DFT results

rev-vdW-DF2//r²SCAN+rVV10 gives the etch step *HfF2 + HCl(g) → *HfF2-Cl + H (on 1 O) (HCl splitting its H-Cl bond) on fluorinated monoclinic HfO2(001), with 7.6 bridging F per nm² (1.06 nm² supercell) (remark: not checked against measurements; the surface is metastable, as it has a lower form) a reaction energy from the separated reactants to the product of -1.18 eV. ωB97M-V//ωB97X-D3(BJ) gives the gas-phase dissociation InMe2(OMe)⁻ → InMe2⁻ + OCH3 (remark: not checked against measurements) a 0 K dissociation energy of 2.61 eV. r²SCAN+rVV10 gives the reaction MoCl5 → MoCl4* + Cl* at a full inhibitor layer of butyl(dimethylamino)dimethylsilane (bound by SiMe2(nBu)(NMe2) → SiC8H20N* + ½ H2; 2.0 per nm²), less one molecule per cell, on clean Mo(110) (surface cell area 1.54 nm²) (remark: not checked against measurements; other bonds change too) a ΔE_rxn (separated reactants → adsorbed products) of -7.72 eV. r²SCAN+rVV10 gives a surface C atom (bonded to 3 H, and to C of the adsorbate; 0.6 Å below the adsorbate-free surface's top heavy atom) beside reacted CO2 (turned into C2H3O2 (with CH3 from the slab, on Si)) on SiO₂(101) (α-cristobalite, OSiMe3: 2.4 nm⁻², OH: 2.4 nm⁻²) (adsorbed at a surface density of 0.61 × 10¹⁴ per cm²) (remark: one of several forms of this termination; other products may be lower) an interatomic distance between bonded C and H atoms of 1.09 angstrom and a d(C–C) to the adsorbate of 1.49 angstrom.